Calculated properties

Q: What does r2SCAN+rVV10 give for tungsten at an interstitial site (W_i) in 1T-hafnium(IV) sulfide (remark: this charge state isn't settled)?
A: The shortest W–S separation, defect charge +4 is 2.44 Å, the shortest W–S separation, defect charge +3 is 2.48 Å, the shortest W–S separation, defect charge +2 is 2.49 Å and the shortest W–S separation, defect charge 0 is 2.50 Å.

Q: What does DD-RSH-CAM give for a tungsten atom occupying a cadmium lattice site (W_Cd) in hawleyite (cadmium monosulfide)?
A: The shortest W–S separation, defect charge +1 is 2.38 Å and the W dopant offset from the lattice site at q = +1 is 0.07 Å.